* HfSSe (space group P3m1), +1% biaxial strain in the (0001) plane, other dimensions held: PBE+D3(BJ) average nearest-neighbor distance 2.587 Å, shortest Se–neighbor distance in the first coordination shell 2.677 Å, longest center-to-vertex distance in the Se coordination polyhedron 2.677 Å
* Ga3N2As (space group Imm2, No. 44): GGA-PBEsol bulk elastic modulus 127 GPa
* Nb2PdTe6, 2D form: r²SCAN electronic density of states near the Fermi level (within about 0.2 eV) 0.264 states/eV per atom
* ZrHfS4, 2D form, uniaxial strain εyy = +3%, y in-plane and ⊥ shortest lattice vector: GGA-PBE (remark: doubtful) average electron effective mass 0.46 m0
* Ta3HfC4 (space group Pm-3m, No. 221): SevenNet-0 (machine-learned potential) cell volume per atom 11.5 Å^3/atom
* Hf2ZrPb3O9 (space group Pmm2, No. 25): r2SCAN+rVV10 average electron effective mass 0.32 m0
* Sn2SSe (space group Pmn21, No. 31): LDA cell volume per atom 24.3 Å^3/atom
* SnGeO4 (space group I-4m2): GGA-PBEsol calculated bandgap energy 0.93 eV
* Mo3WNbTa3 (space group Cmm2, No. 35), biaxially strained by +0.5% in the (001) plane: PET-OMAD-S (machine-learned potential) cell volume per atom 16.5 Å^3/atom
* SnGeSiN4 (space group Pm, No. 6): GGA-PBE calculated lowest direct band-gap energy E_dir 1.458 eV
* MnFeAsCl (space group P3m1), at 4 GPa: GGA-PBE (remark: doubtful) electronic density of states near the Fermi level (within about 0.2 eV) 0.412 states/eV per atom, spin polarisation in the vicinity of the Fermi level 42.70 %
* Si2GeSn (space group Pmm2): PBE0 (remark: doubtful: the step to a band edge, which was taken from another method's bands, may not hold here) calculated bandgap energy 1.29 eV
* ZrTaAl2 (space group P3m1), on the lattice of TiTaAl2: GGA-PBE electronic density of states near the Fermi level (within about 0.4 eV) 0.765 states/eV per atom
* Mo2NbZrN4 (space group P2/m, No. 10), biaxially strained by -0.75% in the (001) plane: PET-OMat-S (machine-learned potential) cell volume per atom 10.8 Å^3/atom
* ErHf (space group P-6m2): PET-OMat-S (machine-learned potential) second-order elastic constant C44 53.35 GPa, ν (Hill average) 0.190, polycrystalline longitudinal sound velocity 3.507 km s⁻¹, aggregate shear-wave velocity VS 2.170 km s⁻¹, θD from elastic constants 241.2 K
* PbSi5C5Sn (space group P3m1, No. 156): GGA-PBE electronic density of states near the Fermi level (within about 0.4 eV) 0.127 states/eV per atom